First-principles data

rev-vdW-DF2//r2SCAN+rVV10 run on amorphous SiO2 bearing 2.1 trimethylsiloxy groups and 2.1 OH groups per nm², etch step (*O)3Si(OSi(CH3)3) + H2O(g) → (*O)3Si(OH) + Si(CH3)3(OH)(g) (H2O replacing OSi(CH3)3), at the Si that starts bonded to O at 1.59, O at 1.61, O at 1.65 and O at 1.65 Å, whose 1.59 Å bond breaks, 1.45 nm² cell (remark: not checked against measurements; one patch of a glass that a learned potential made; one site of one small amorphous model) finished: ΔE_ads prior to reaction (< 0 when bound) = -0.34 eV, energy of the separated products relative to the separated reactants = 0.25 eV, relative energy of the adsorbed product state (separated reactants = 0) = -0.22 eV, E_des of the gaseous product = 0.47 eV
RPBE//r2SCAN+rVV10 run on HfF4(100), ligand transfer F* + Zn(C2H5)2 → C2H5* + ZnF(C2H5), which hands C2H5 to a top Hf atom (originally bonded to 6 F), 1.52 nm² cell (remark: not checked against measurements) finished: ΔE_ads before reaction (negative if bound) = 0.45 eV, net reaction energy including product desorption, relative to the separated reactants = 1.37 eV, reaction energy with products still adsorbed, relative to the separated reactants = 0.54 eV, E_des(product) = 0.84 eV